First-principles data

| Formula | System | Functional | Remark | Computed mean energy of the lowest minority-spin impurity band in the gap (above the valence band edge) [eV] | Computed bottom of the lowest minority-spin impurity band in the gap (above the valence band edge) [eV] | Computed top of the lowest minority-spin impurity band in the gap (above the valence band edge) [eV] | Filling of the lowest minority-spin impurity band in the gap [%] | Share on Ga of the lowest minority-spin impurity band in the gap [%] | Share on Ga's neighbors of the lowest minority-spin impurity band in the gap [%] |
|---|---|---|---|---|---|---|---|---|---|
| heavily gallium-doped 3C-SiC (F-43m, doping concentration 3.0×10²¹ cm⁻³, 6.25% C-site substitution) | periodic array of neutral dopants, at the undoped r2SCAN lattice, no spin-orbit coupling | LAK on r2SCAN geometries | not checked against measurements; its carriers are neither clearly free nor bound; the valence band edge is ill-defined | 0.84 | 0.64 | 1.53 | 97 | 33 | 29 |